r²SCAN run on tetragonal Fe₄Al₃Si in P4/mmm finished: mean on site force constant (Fe) = 189 N/m, mean on site force constant (Al) = 162 N/m, mean on site force constant (Si) = 200 N/m
r²SCAN run on Li4Y3BiSe8 in R-3m finished: mean on site force constant (Li) = 13 N/m, mean on site force constant (Y) = 120 N/m, mean on site force constant (Bi) = 102 N/m, mean on site force constant (Se) = 84 N/m
r²SCAN run on spodiosite-type Ca₂(AsO₄)Cl finished: mean on site force constant (Ca) = 105 N/m, mean on site force constant (As) = 821 N/m, mean on site force constant (O) = 255 N/m, mean on site force constant (Cl) = 55 N/m
r²SCAN run on tetragonal SCBO (SrCu₂(BO₃)₂) in I4̄2m finished: mean on site force constant (Sr) = 100 N/m, mean on site force constant (Cu) = 254 N/m, mean on site force constant (B) = 625 N/m, mean on site force constant (O) = 331 N/m